gaseous PtBr2(CO)2⁺, doublet, cation of: dibromodicarbonylplatinum by ωB97X-D3(BJ) => stockholder (Hirshfeld) charge on Pt 0.37 e, net charge on each Br atom from Hirshfeld population analysis 0.11 e, Hirshfeld fragment charge of each CO ligand 0.21 e, Hirshfeld spin density on Pt 0.01, Hirshfeld spin population ρ_spin of each Br 0.49, spin population of each coordinated CO from Hirshfeld analysis 0.01
non-crystalline HfO2 carrying 6.7 OH per nm² of surface, surface Hf atom (bonded to 6 O, and to N of the adsorbate; 3.2 Å below the adsorbate-free surface's top heavy atom) beside intact adsorbed SiMe2(NMe2)2, areal coverage of 0.84 per square nanometer by r2SCAN+rVV10 (remark: one small patch, and a learned potential made the glass) => shortest Hf–O bond length 2.02 Å, longest Hf–O bond 2.30 Å, substrate–adsorbate bond distance d(Hf–N) 2.66 Å